formula, symmetry, theory, electronic permittivity by r2SCAN
K2Ge2O5, Cc, r²SCAN, 2.66
SnZnN₂, P3m1, r²SCAN, 7.54
CdCu₂GeTe₃S, Cm, r²SCAN, 13.09
CdMg₃Te₄, P4̄3m, r²SCAN, 5.49
In27AsP26, F-43m, r²SCAN, 9.70
Ga₃AsTe₂Se, Cm, r²SCAN, 10.40
In₃ScS₆, R3̄, r²SCAN, 7.71
Ag₂KSbS₄, I4̄2m, r²SCAN, 5.89
YBaCl₅, C2/c, r²SCAN, 3.40
ZrGe₂O₆, P3̄1m, r²SCAN, 4.28
AgHg2InS4, I-42m, r²SCAN, 9.04
Ag₂GeTe₂S, Cmc2₁, r²SCAN, 11.99